Calculated properties

Formula	Space group	System	Functional	Remark	Result
bare RuO2(110)	-	ordered monolayer of the phosphonic acid C4H11O3P (R-PO(OH)2 → RPO3H* + H*, R = butyl, H* on a surface anion), 3.4 molecules per nm², 2 per cell	rev-vdW-DF2	r2SCAN+rVV10's magnetism here may be an artefact; a proton has passed between the heads, so the equation gives their average form; without spin, though the layer may be magnetic	number of gauche torsions along the tails, N_g 0 per cell; mean number of adsorbate–substrate bonds 1.5 per molecule; mean O_ads–Ru_surf bond length 2.05 Å
monoclinic hafnium(IV) oxide	P21/c	W–S defect pair (W_Hf–S_O), charge -1, spin 3/2, on the O site with 3 Hf at a mean 2.08 Å, about C1 symmetry, nucleus: Hf with 7 O at 2.05 to 2.31 Å, 3.13 Å from the atom with the most spin	PBEsol on HSE06 geometries	hardly checked against measurements for such a metal; the isotropic part lacks core polarization	Hf-177 isotropic HFCC 7.58 MHz; ¹⁷⁷Hf anisotropic hyperfine parameter b (A∥ = a + 2b) -0.12 MHz
the first intermediate in the aqueous cleavage of the Si-N bond of Si(NH2)2(OH)-NHSiH3 (a cluster model of silicon nitride) by HF	-	6 further explicit waters, etchant at 1 mol/L, associative path; at this point: adduct	ωB97M-V/SMD//B3LYP-D4	-	WBI of the Si–N bond to the leaving group 0.76; intrinsic atomic orbital partial charge on the central silicon atom 1.76 e; IAO charge on the leaving N -1.19 e
silicon on the gallium site near the interface of a-Al2O3 on a-InGaZnO4	-	at a depth of 0.3 Å in amorphous InGaZnO4 from interface 2, 5-fold coordinated by O	DFT-HSE06	one site in one model; this method missed its lab check	a_iso (17O, atom with the most spin, q = +2) -58.2 MHz